DFT results

| Compound | Case | Method | Remark | Fixed lattice constant (a = a_monolayer) [Å] | Electrostatic potential step change (top − bottom, in vacuum) [mV] | 2D switchable OOP polarization (half the absolute change in dipole moment per area) [pC/m] | Potential energy barrier for sliding one layer over the other [meV per unit cell] | Interlayer slip barrier per unit interface area [meV Å⁻²] | Maximum interlayer shear stress [MPa] |
|---|---|---|---|---|---|---|---|---|---|
| 0°-aligned WSe2 bilayer undergoing interlayer slip from AbA-BcB to AbA-CaC stacking | layers pressed together at 8 GPa, registry given from bottom to top, anions as capital letters | r2SCAN+rVV10 | not checked against measurements | 3.303 | 257.1 | 1.138 | 59.80 | 6.328 | 1658 |